Simulation summary

As measured, CaZrO3 (Pnma) has a Young's modulus of 180 GPa (ceramic). With MACE-MPA-0 (machine-learned potential), we obtain for CaZrO3 (#127) a VRH shear modulus G of 83.35 GPa, a VRH Young's modulus of 211.6 GPa, a c11 of 215.2 GPa, a c12 of 109.7 GPa, a c13 of 94.07 GPa and a c33 of 379.8 GPa. Calculations on HfCo8 (I4/mmm) with MACE-MPA-0 (machine-learned potential) yield a VRH shear modulus G of 83.25 GPa, a VRH Young's modulus of 215.8 GPa, a c11 of 309.1 GPa, a c12 of 94.64 GPa, a c13 of 132.7 GPa and a c33 of 247.9 GPa.